First-principles data

We ran LDA on Mn4AlC2As (P-6m2) and found that its near-Fermi-level density of states (DOS, window half-width ≈ 0.4 eV) is 0.623 states/eV per atom, its spin polarisation near the Fermi level is -16.93 % and its maximum site-projected spin moment is 1.931 μB.
When a neutral platinum vacancy (VPt) (site 1 of 3) in Sn2Pt3S3Se7 (P3m1) (45 atoms per supercell) is calculated with r2SCAN, the near-Fermi-level density of states (DOS, window half-width ≈ 0.4 eV) is 0.258 states/eV per atom.
When yttrium manganese gold carbide (Y2MnAuC) (P4/mmm) is calculated with SOGGA, the near-Fermi-level density of states (DOS, window half-width ≈ 0.4 eV) is 0.666 states/eV per atom and the maximum site-projected spin moment is 2.828 μB.
We ran rSCAN on a neutral tin vacancy (VSn) (4-fold site) in calcium rhodium tin antimonide (Ca2Rh4Sn3Sb) (P-4m2) (30 atoms per supercell) and found that its near-Fermi-level density of states (DOS, window half-width ≈ 0.4 eV) is 0.503 states/eV per atom.
We ran r2SCAN+rVV10 on a neutral carbon vacancy (VC) in Ti3Cr2C2N3 (R-3m) (40 atoms per supercell) and found that its near-Fermi-level density of states (DOS, window half-width ≈ 0.4 eV) is 0.277 states/eV per atom, its spin polarisation near the Fermi level is -17.09 %, its net magnetic moment of the simulation cell (spin only) is 18.41 μB and its maximum site-projected spin moment is 2.339 μB.
When CaMgAg4 intermetallic (F-43m) is calculated with LDA (VWN), the near-Fermi-level density of states (DOS, window half-width ≈ 0.4 eV) is 0.483 states/eV per atom.
When a neutral cobalt vacancy (VCo) (site 2 of 3) in Ru2RhCo3Al6 intermetallic (Pm) (36 atoms per supercell) is calculated with HSE06, the near-Fermi-level density of states (DOS, window half-width ≈ 0.4 eV) is 0.190 states/eV per atom.
We ran PBEsol on a substitutional lead impurity at the tantalum site (PbTa) in tantalum niobium indium selenide (Ta2NbIn2Se6) (C2) (site fraction 1/6) and found that its near-Fermi-level density of states (DOS, window half-width ≈ 0.4 eV) is 0.290 states/eV per atom.
We ran HSE06 on a substitutional silver impurity at the iridium site (Ag_Ir) (site 2 of 3) in V3Ir5 intermetallic (Amm2) (site fraction 1/20) and found that its near-Fermi-level density of states (DOS, window half-width ≈ 0.4 eV) is 0.527 states/eV per atom.
We ran HSE03 on a substitutional magnesium impurity at the silicon site (MgSi) in CaF2-type cobalt disilicide (site fraction 1/16) and found that its near-Fermi-level density of states (DOS, window half-width ≈ 0.4 eV) is 0.323 states/eV per atom.
When a substitutional strontium impurity at the barium site (SrBa) in barium tantalum oxide (BaTa4O6) (P4/mmm) (site fraction 1/4) is calculated with GAM, the near-Fermi-level density of states (DOS, window half-width ≈ 0.4 eV) is 0.206 states/eV per atom.
We ran r2SCAN+SOC on a substitutional titanium impurity at the tantalum site (TiTa) in Ta2Nb2Mn intermetallic (I4/mmm) (site fraction 1/10) and found that its near-Fermi-level density of states (DOS, window half-width ≈ 0.4 eV) is 0.889 states/eV per atom.